When the reaction Si-O + H2O → Si-OH + H-O of one molecule with one Si-O bond in a-SiOCN containing 11 at.% H (Si$_{40}$O$_{40}$N$_{18}$C$_{10}$H$_{14}$ cell) (lowest value found among bonds of this type) is calculated with r²SCAN on r²SCAN+rVV10 geometries (remark: the same calculation in r2SCAN+rVV10 missed its lab check on reaction energies; the glass is a bond-switching model), the reaction energy ΔE referenced to the isolated molecule and the bare glass, negative if favorable is -0.97 eV.
We ran rev-vdW-DF2 on the reaction Cu(cod)* + O* → Cu* + cyclo[CH(O)CH2CH2CHCHCH2CH2CH]* on Cu(111) (cod: 1,5-cyclooctadiene) (remark: this method puts whole depositions too far uphill) and found that its energy change of the surface reaction, each species adsorbed on its own is 0.87 eV.